antiperovskite Ba3SnO (Pm-3m)
functional: HSE
remark: doubtful: it includes the strain energy of another functional's geometry
ΔEf: -1.52 eV per atom

H2P2ZrO6 (P-3m1, #164)
functional: MACE-MPA-0+D3(BJ) (machine-learned potential)
ΔEf: -2.31 eV per atom

CsLiTeBr4Cl2 (C2, #5)
functional: LAK
remark: doubtful: it includes the strain energy of another functional's geometry
ΔEf: -1.30 eV per atom

Mg2Hf3Cu (P4/mmm, #123)
functional: HSE
remark: doubtful: it includes the strain energy of another functional's geometry
ΔEf: 0.18 eV per atom

ordered ZnS0.875Se0.125 (P3m1, #156)
functional: AM05
ΔEf: -0.65 eV per atom

Sr2SnSe3 (P-3m1, #164)
functional: LDA
ΔEf: -1.52 eV per atom

ZrMoAl6 (P4/mmm, #123)
functional: HSE
ΔEf: -0.44 eV per atom

NaLi2BiCl6 (R3, #146)
functional: PET-OMat-S (machine-learned potential)
ΔEf: -1.65 eV per atom

Sn3SiGe3C3 (Cm, #8)
functional: HSE
ΔEf: 0.61 eV per atom

TaNbCo3Cu (R3m, #160)
functional: LDA
ΔEf: -0.16 eV per atom

Rb5HBr3F (Cm, #8)
functional: r²SCAN
ΔEf: -1.83 eV per atom

TiMo2Ru3 (P4/mmm, #123)
functional: r²SCAN+SOC
ΔEf: -0.14 eV per atom

Hf3C2 (R-3m, #166)
functional: MACE-MPA-0 (machine-learned potential)
ΔEf: -0.86 eV per atom

CaAuAs (P63mc)
functional: rSCAN
ΔEf: -0.97 eV per atom

CaMg2Ga2 (I4/mmm)
functional: LDA
ΔEf: -0.35 eV per atom

karelianite (vanadium sesquioxide)
functional: HSE
ΔEf: -2.77 eV per atom
observed: formation enthalpy = -290 kcal/mol (298 K)

SrFe2O6 (P-31m, #162)
functional: TPSS
remark: not the ground state; doubtful: it includes the strain energy of another functional's geometry
ΔEf: -1.55 eV per atom

Hf2CSe (R3m, #160)
functional: r²SCAN
ΔEf: -1.32 eV per atom

BiGaF6 (R-3)
functional: LDA
ΔEf: -2.72 eV per atom

Ru2RhAl3 (Cmmm, #65)
functional: GGA-PBEsol
ΔEf: -0.81 eV per atom

ordered CuGaSe1.5S0.5 (C2, #5)
functional: r²SCAN+D3(BJ)-ATM
ΔEf: -0.61 eV per atom

Na2HgSnCl6 (R3, #146)
functional: r²SCAN+SOC
ΔEf: -1.38 eV per atom

ScHfAu4 (P4/mmm)
functional: HSE
ΔEf: -0.75 eV per atom

CsScSTe (R3m, #160)
functional: rSCAN
remark: doubtful: it includes the strain energy of another functional's geometry
ΔEf: -1.67 eV per atom